Computed values

r2SCAN meta-GGA gives Nb4O15Sr5 (P-3c1) an enthalpy of formation of -3.2 eV per atom.

r2SCAN meta-GGA gives Ag3BiSe4 (C2/m) an enthalpy of formation of -0.2 eV per atom.

r2SCAN meta-GGA gives Lu8TiGe3O20 (P1) (no spin) an enthalpy of formation of -3.3 eV per atom.

HSE06+D3 predicts that Rb2Te5 (C2/m) has an enthalpy of formation of -0.6 eV per atom.

r2SCAN+U gives CrF6Rb (R-3) an enthalpy of formation of -2.6 eV per atom.

HSE06 hybrid DFT predicts that Ba8Nb4O24Ti3 (P3m1) has an enthalpy of formation of -3.1 eV per atom.

r2SCAN+rVV10 gives MoO6Sr3 (R-3) an enthalpy of formation of -2.9 eV per atom.

r2SCAN meta-GGA gives Ni3ScSi2 (Pmmn) an enthalpy of formation of -0.7 eV per atom.

r2SCAN+rVV10 predicts that Sb3Sc4Te (Cmmm) has an enthalpy of formation of -1.2 eV per atom.

r2SCAN meta-GGA gives CaF5Ni (C2/c) an enthalpy of formation of -2.9 eV per atom.

r2SCAN+rVV10 predicts that LaGeBi (Cmcm) has an enthalpy of formation of -0.8 eV per atom.

r2SCAN+rVV10 gives Er2MgTe4 (Fd-3m) an enthalpy of formation of -1.5 eV per atom.